Simulation summary

## amorphous HfO2 with 6.7 OH per nm², recoil ejection of Hf(OH) from the surface, 21.96 eV recoil of Hf(OH) as a whole along the outward surface normal, 5 Hf-O bonds to the surface, Hf 3.64 Å below the highest atom, 1.19 nm² cell, 0 K, single trajectory, departing fragment = kicked atoms plus any ligands still attached, minus any atoms that broke away
r²SCAN molecular dynamics results
remark: may be off, as the trajectory didn't conserve energy well; a learned potential made the glass
upward displacement of the departing fragment at t = 259.5 fs: 6.51 Å